{"formula": "KNb3O6(SeO3)2", "sg": "R32", "xc": "r²SCANh", "theoretical minimum direct energy gap [eV]": 4.61, "theoretical E_gap with SO coupling [eV]": 4.45, "crystal density [g/cm³]": 4.04, "signed distance to the hull of all other phases (positive above) [meV/atom]": 21}
{"formula": "Bi6UO12", "sg": "R-3", "xc": "hybrid DFT (HSE06)", "theoretical minimum direct energy gap [eV]": 3.33, "theoretical E_gap with SO coupling [eV]": 3.02}
{"formula": "lutetium oxyhydride (LuHO)", "sg": "F-43m", "xc": "hybrid DFT (HSE06)", "theoretical minimum direct energy gap [eV]": 5.61, "theoretical E_gap with SO coupling [eV]": 5.03}
{"formula": "half-Heusler NbCoGe", "xc": "hybrid DFT (HSE06)", "theoretical minimum direct energy gap [eV]": 2.00}